First-principles data

* InAlP₂ (P-4m2) with 3.12% Se substitution for P (6.8×10²⁰ cm⁻³), ordered alloy, periodically repeated neutral dopants, lattice constants fixed at the undoped r2SCAN values, no SOC: HSE06 on r²SCAN geometries (remark: not checked against measurements; the sampled k-points may miss some valleys) E_F relative to the CB edge 0.292 eV
* Ta-doped InGaZnO₄ (R3m, 11.1% of Ga sites substituted, 1.4×10²¹ cm⁻³), gallium and zinc occupying different crystal layers, neutral dopant superlattice, r2SCAN cell parameters of the undoped host, site symmetry m (C_s), SOC excluded: HSE06 on r²SCAN geometries (remark: not checked against measurements; another form is close in energy, and other methods may prefer it) E_F relative to the CB edge (undoped host, rigid bands, equal number of added electrons) 1.896 eV, density of states at E_F with the host bands unperturbed and E_F shifted to give the same electron concentration 3e+21 per eV per cm³
* F-43m phase of BP with Sn-for-B substitution at 3.12% of the B positions (doping level 1.3×10²¹ cm⁻³), periodic dopants in charge state q = 0, undoped lattice parameters from r2SCAN, w/o SOC: HSE06 on r²SCAN geometries (remark: not checked against measurements) E_F relative to the CB edge 0.275 eV
* ZnTe (F-43m) with Cl replacing 1.56% of the Te atoms (2.8×10²⁰ cm⁻³), neutral dopant repeated periodically, cell clamped at the dopant-free r2SCAN+rVV10 lattice, SO coupling ignored: TASK on r²SCAN geometries (remark: not checked against measurements) E_F relative to the CB edge (undoped host, rigid bands, equal number of added electrons) 0.389 eV, density of states at E_F with the host bands unperturbed and E_F shifted to give the same electron concentration 2.8e+21 per eV per cm³
* MgZnO₂, Pmc2₁ phase, with 6.25% of Mg replaced by Si (1.3 × 10^21 cm^-3), ordered alloy, periodically repeated neutral dopants, lattice constants fixed at the undoped r2SCAN values, no SOC: LAK on r²SCAN geometries (remark: not checked against measurements) E_F relative to the CB edge 1.505 eV
* niobium-doped cubic-phase SrTiO₃ (Pm-3m) (Nb on 3.7% of Ti sites, 6.2×10²⁰ Nb atoms per cm³), periodic dopants in charge state q = 0, undoped lattice parameters from r2SCAN, w/o SOC: TASK on r²SCAN geometries (remark: not checked against measurements; forms that distort the whole host were lower) E_F relative to the CB edge 0.106 eV
* anatase-phase TiO₂ (space group I41/amd) with 6.25% of the Ti atoms replaced by W (1.8×10²¹ cm⁻³), periodic dopants in charge state q = 0, undoped lattice parameters from r2SCAN, w/o SOC: TASK on r²SCAN geometries (remark: not checked against measurements) Fermi level referenced to the CBM in the charged, jellium-compensated undoped cell with as many conduction electrons 0.607 eV
* chlorine-doped α-Ga₂O₃ (R-3c), 4.17% O-site substitution, 2.6×10²¹ cm⁻³, periodic dopants in charge state q = 0, undoped lattice parameters from r2SCAN, w/o SOC: HSE06 on r²SCAN geometries (remark: not checked against measurements) E_F relative to the CB edge 1.878 eV